## the gas-phase reaction WOF4(NH2Me) → WOF4 + MeNH2
PBE0-D3(BJ) results
W-N distance to the leaving ligand in the reactant: 2.404 Å
total Wiberg-Mayer bond order to the leaving ligand: 0.25
relaxed force constant of the bond that breaks: 91 N/m
Bader charge on the leaving ligand in the reactant: 0.12 e
electronic dissociation energy to unrelaxed fragments: 138 kJ/mol

## gas-phase reaction WCl5(NiPr2) → WCl5 + NiPr2
PBE0-D3(BJ) results
W-N distance to the leaving ligand in the reactant: 1.936 Å
total Wiberg-Mayer bond order to the leaving ligand: 1.16
relaxed force constant of the bond that breaks: 360 N/m
Bader charge on the leaving ligand in the reactant: -0.13 e
electronic dissociation energy to unrelaxed fragments: 357 kJ/mol